Calculated properties

With GGA-PBEsol, we obtain for the point defect Pt_Rh in Rh-Co-Ni compound RhCo₂Ni₉ in P4/mmm, #123 (1 in 4) a lattice parameter a of 3.508 Å, a c lattice constant of 10.48 Å, an average distance from the impurity site to the 12 nearest atoms of 2.533 Å and a relative variation of the volume per atom of 0.270 %.
With HSE12s, we obtain for magnesium chromium fluoride (MgCrF₆) in P312, #149 (remark: doubtful) a theoretical largest energy gap near the Fermi level of 3.975 eV.
Calculations on the point defect Cl_Si (site 1 of 2) in β-FeSi₂ (1 in 16) with DFT-LDA (remark: doubtful: the moment doesn't fit the electron count, so bands are partly filled on this k-mesh) yield a total magnetic moment per cell of 0.885 μB and a max. atomic spin moment m_s of 0.333 μB.
With GGA-PBEsol, we obtain for the (110) surface plane of Mn-Pt-Pd compound Mn₂PtPd in Pmmm, #47 (4.4 Å film) (remark: not the ground state) a surface formation energy of 1.61 J/m2.
With r2SCAN+D3(BJ)-ATM, we obtain for Ag substituting for Mg in MgCd2HgS4 in I-42m (1 in 4) (remark: doubtful) a total magnetic moment per cell of 0.333 μB and a max. atomic spin moment m_s of 0.065 μB.
Calculations on the neutral point defect V_N (next to 3 Al and 1 Sc) in scandium gallium aluminum nitride (Sc₂GaAl₅N₈) in Cm, #8 (32-atom cell) with HSE06 hybrid DFT yield a theoretical largest energy gap near the Fermi level of 1.246 eV, a theoretical energy separation between the highest filled and lowest empty states of 0.000 eV, a total magnetic moment per cell of 1 μB and a max. atomic spin moment m_s of 0.195 μB.
With r2SCAN+rVV10, we obtain for the (110) surface plane of francium iron fluoride (Fr₃FeF₆) in Fm3̄m, #225 (6.8 Å film) a VBM depth below vacuum of 5.46 eV.
With PBEsol+DMFT, we obtain for Cd substituting for In in In2MnZr2S6 in C2/m (1 in 6) (remark: not the ground state) a largest long-lived d-shell local moment in the paramagnetic state of 4.717 μB and a max. instantaneous d moment of 4.748 μB.
With r2SCAN+SOC, we obtain for the (001) surface plane of Mo-Al compound MoAl in Fd3̄m, #227 (9.3 Å film) (remark: doubtful: it includes the strain energy of another functional's geometry) a surface formation energy of 2.43 J/m2.
Calculations on Ag₄Hg₂SiGeSe₄Te₄ in C2, #5 with r2SCAN meta-GGA yield a cell volume per atom of 29.1 Å³/atom.
Calculations on platinum copper selenide (Pt₄CuSe₈) in R3̄m, #166 with HSE03 yield a N(E) within ~0.4 eV of E_F of 0.185 states/eV per atom.
Calculations on MnSbS2Cl in Pnma with SOGGA11 (remark: not the ground state) yield a theoretical largest energy gap near the Fermi level of 0.833 eV and a theoretical energy separation between the highest filled and lowest empty states of 0.833 eV.
With WC, we obtain for the (100) surface plane of HfGeO₄ in P4̄2₁m, #113 (11.6 Å film) a conduction band minimum below the vacuum level of 4.42 eV.
With r2SCAN meta-GGA, we obtain for the neutral point defect Cᵢ in titanium aluminum carbide (Ti₈AlC₄) in C2/m, #12 (26-atom cell) a N(E) within ~0.4 eV of E_F of 0.506 states/eV per atom.
With r2SCAN-L, we obtain for the (001) surface plane of potassium gallium hydride (KGaH₂) in Cmcm, #63 (9.0 Å film) a conduction band minimum below the vacuum level of 2.26 eV.
With GGA-PBEsol, we obtain for the neutral point defect V_Pt (site 1 of 3) in Ba-Pt-Ga-Sn compound Ba₂Pt₄Ga₃Sn in P4̄m2, #115 (30-atom cell) a N(E) within ~0.4 eV of E_F of 0.502 states/eV per atom.